DFT results

NaNiHP<sub>2</sub>O<sub>7</sub> [P-1, triclinic]; r2SCAN+U; ⟨V<sub>Bader</sub>⟩(Na): 8.7 Å^3; ⟨V<sub>Bader</sub>⟩(Ni): 9.0 Å^3; ⟨V<sub>Bader</sub>⟩(H): 1.1 Å^3; ⟨V<sub>Bader</sub>⟩(P): 2.8 Å^3; ⟨V<sub>Bader</sub>⟩(O): 14.6 Å^3
Ag<sub>2</sub>Au<sub>3</sub> [I4/mmm, tetragonal]; r2SCAN; 4d orbital population per Ag atom (occupied states): 9.9; silver 4d band centre (filled states only, Fermi level at zero): -4.66 eV; 5d orbital population per Au atom (occupied states): 9.8; gold 5d band centre (filled states only, Fermi level at zero): -4.32 eV